Task: estimate the PBEsol result for ordered AlAs0.5Sb0.5 (No. 160).
Answer: elastic modulus C13 33.31 GPa, elastic modulus C33 120.2 GPa, elastic modulus C44 28.59 GPa, Poisson's ratio (Hill) 0.272, Vickers hardness (empirical model) 4.935 GPa and longitudinal acoustic velocity (polycrystalline average) 5.114 km s⁻¹

Q: What does HSE06 give for Ti8Co3Ag (P4/mmm) (remark: doubtful: it includes the strain energy of another functional's geometry)?
A: The formation enthalpy is -0.26 eV atom⁻¹.

Task: estimate the PBEsol result for CrMoO8Sm2 (No. 119) (uniaxial strain ∥ [001]: +3%).
Answer: average volume per atom 14.8 A^3/atom

Task: estimate the HSE06 result for LaO2ScSe (No. 63) (uniaxial strain ∥ [100]: +3.6%).
Answer: calculated bandgap energy 2.97 eV

Q: What does SOGGA give for Co5Cr2Ta (No. 65)?
A: The mean density of states in a window of roughly ±0.2 eV centred on E_F is 1.142 states/eV per atom.

Task: estimate the r2SCAN+rVV10 result for BiCdLi (No. 63).
Answer: average volume per atom 23.9 A^3/atom

Task: estimate the LDA result for S6SnZr2 (No. 164) (biaxially strained by -3.6% in the (0001) plane, cell otherwise fixed).
Answer: calculated direct band gap 1.223 eV

Task: estimate the r2SCAN result for Au2CuNiSn4 (No. 12).
Answer: formation enthalpy -0.14 eV atom⁻¹

Q: What does BEEF-vdW give for AgLa4Se7 (No. 12)?
A: The mean density of states in a window of roughly ±0.4 eV centred on E_F is 0.088 states/eV per atom.

Task: estimate the AM05 result for AgAuTi2 (No. 139) (remark: doubtful: it includes the strain energy of another functional's geometry).
Answer: relative energy vs. the Pmma polymorph 108.6 meV/atom

Q: What does r2SCAN+D3(BJ) give for C34H24Te2 (No. 15)?
A: The average volume per atom is 10.2 A^3/atom.

Q: What does PET-OMat-S (machine-learned potential) give for Ge7Se6Te (C2/m) (at 6 GPa)?
A: The average volume per atom is 21.3 A^3/atom.

Q: What does rVV10 give for ordered SnS0.5Se1.5 (No. 25)?
A: The density is 4.972 g/cc, the mean nearest-neighbour distance is 2.582 Å, the unit cell dimension a is 4.407 Å, the b-axis length is 11.24 Å, the lattice constant c is 6.829 Å and the ⟨d_NN⟩ (Sn site, 6-fold coordination) is 2.961 Å.

Task: estimate the LDA result for V2ClI5 (Amm2).
Answer: net magnetic moment μ 0.49 μB per atom

Q: What does HSE06 give for Rb2UO4 (rubidium uranate) (No. 139)?
A: The calculated bandgap energy is 3.83 eV.

Task: estimate the r2SCAN result for AgHg2GaTe4 (I-4).
Answer: isotropic shear modulus μ (Hill approximation) 15.45 GPa, E_VRH 41.40 GPa, elastic modulus C11 55.72 GPa, elastic modulus C12 36.70 GPa, elastic modulus C13 36.97 GPa and elastic modulus C33 55.30 GPa

Task: estimate the r2SCAN result for pyrochlore Lu2O7V2 (at a pressure of 6 GPa).
Answer: average volume per atom 10.8 A^3/atom

Task: estimate the PBEsol result for MoSn2 (No. 70).
Answer: mean density of states in a window of roughly ±0.4 eV centred on E_F 0.517 states/eV per atom, isotropic shear modulus μ (Hill approximation) 71.60 GPa, E_VRH 181.5 GPa, Poisson's ratio (Hill) 0.268, longitudinal acoustic velocity (polycrystalline average) 4.993 km s⁻¹ and v_t (polycrystal) 2.813 km s⁻¹

Q: What does evGW0@r2SCAN give for AgCN (R3m) (-0.5% biaxial strain in the (11-20) plane)?
A: The calculated direct band gap is 6.512 eV.

Task: estimate the rSCAN result for In2MgSe2Te2 (No. 5) (remark: doubtful).
Answer: harmonic mean of the directional hole effective masses 0.327 m_e

Task: estimate the WC result for AlN (aluminum nitride) (No. 225) (uniaxial strain ∥ [001]: +1.5%).
Answer: m_e* 0.39 m_e

Q: What does WC give for CaFLiSe (No. 129)?
A: The lowest optical-branch frequency at the BZ center (negative for an imaginary mode) is 90.08 cm⁻¹.

Q: What does HISS give for SrRu2Ga5 (Immm)?
A: The average volume per atom is 18.4 A^3/atom.

Task: estimate the rVV10 result for C12H14Ru (No. 19).
Answer: calculated direct band gap 2.877 eV

Task: estimate the PBEsol result for Ba2O6SnTi (No. 123) (initial symmetry P4/mmm).
Answer: formation enthalpy -2.76 eV atom⁻¹

Task: estimate the PBEsol result for Co4FePd (No. 25).
Answer: formation enthalpy 0.04 eV atom⁻¹

Q: What does r2SCAN give for Br6KMn (No. 148)?
A: The highest spin moment of any atom is 3.213 μB.

Q: What does LDA give for Ga2Ge2S5 (No. 164) ((0001) in-plane biaxial strain of -1.2%)?
A: The average volume per atom is 18.0 A^3/atom.

Q: What does PET-MAD-S 1.6 (machine-learned potential) give for IrCu5 (R32) (-0.75% biaxial strain in the (10-10) plane)?
A: The average volume per atom is 12.0 A^3/atom.

Task: estimate the MS-B86bl result for InMnNZn2 (No. 123) (using the MnCo2InN cell parameters).
Answer: net magnetic moment μ 0.51 μB per atom

Q: What does MS-PBEl give for MoN2Ti (No. 25)?
A: The mean density of states in a window of roughly ±0.2 eV centred on E_F is 0.060 states/eV per atom.

Q: What does HSE06 give for BiGaO6W (No. 149) (remark: doubtful: two programs disagree under PBEsol)?
A: The calculated direct band gap is 2.885 eV.